With LAK on r²SCAN geometries, we obtain for a Zn atom (neighbours O at 1.92, 1.96 and 1.98 Å; H at 1.62 Å; nearest metal Zn at 2.74 Å; 1.62 Å from the defect) at interstitial H (charge -1; as H on metal; nearest metals Zn at 1.6 Å, Zn at 1.7 Å, Ga at 3.7 Å, In at 3.8 Å and Zn at 3.9 Å) in InGaZnO₄ in a low-density amorphous state at 4.75 g/cm³ (remark: such values missed their lab check; a learned potential made the glass; usually not the lowest form at this charge; includes a lasting rearrangement of the glass) a C_Q (e²qQ/h) of ⁶⁷Zn of -13.7 MHz and an electric field gradient asymmetry parameter of 0.56.